tetragonal LuSH in P4/nmm, in the unit cell of LaSH
functional: LDA (VWN)
direction-averaged hole mass mh (harmonic mean): 0.551 m_0

rhombohedral Zn₂AsI in R3m
functional: PBE+D3(BJ)
direction-averaged hole mass mh (harmonic mean): 0.129 m_0

orthorhombic BaSrZrTiO₆ in Pmmm, under an applied pressure of 2 GPa
functional: GGA-PBE
direction-averaged hole mass mh (harmonic mean): 1.278 m_0

trigonal ScCu₂InO₄ in P-3m1
functional: r²SCAN
direction-averaged hole mass mh (harmonic mean): 2.712 m_0
G_Hill: 44.38 GPa
Young's modulus E in the Hill approximation: 120.8 GPa
C11: 206.0 GPa
C12: 77.18 GPa

monoclinic HfTi₃O₈ in P2/m, (001) biaxial strain, ε∥ = -1.5%, ε⊥ = 0
functional: GGA-PBEsol
direction-averaged hole mass mh (harmonic mean): 2.306 m_0
average in-plane stress (tensile positive): -8.425 GPa

trigonal InGa₇Se₇S in P3m1, +1% strain applied along the [11-20] axis
functional: PBE+D3(BJ)
direction-averaged hole mass mh (harmonic mean): 0.214 m_0
E(ε) − E(0): 0.589 meV atom⁻¹
uniaxial stress σ (positive in tension): 0.792 GPa

rhombohedral Sc₃GaO₆ in R3, (11-20) in-plane biaxial strain of +1.5%
functional: vdW-DF
remark: doubtful
direction-averaged hole mass mh (harmonic mean): 1.462 m_0

tetragonal LuOBiS₂ in P4/nmm, in the unit cell of LaOBiS₂
functional: GGA-PBE
direction-averaged hole mass mh (harmonic mean): 0.272 m_0

orthorhombic LaTaO₄ (lanthanum tantalate) in Pmn2₁
functional: GGA-PBEsol
remark: doubtful
direction-averaged hole mass mh (harmonic mean): 1.395 m_0

orthorhombic MgSiAs₂O₈ in Amm2
functional: r²SCAN
remark: doubtful
direction-averaged hole mass mh (harmonic mean): 2.949 m_0

SrPbTi2O6 in P4/mmm, -1% biaxial strain in the (001) plane
functional: DFT-LDA
remark: doubtful
direction-averaged hole mass mh (harmonic mean): 1.396 m_0

Tl2ClBr in P4/mmm
functional: r2SCAN+rVV10
direction-averaged hole mass mh (harmonic mean): 0.362 m_0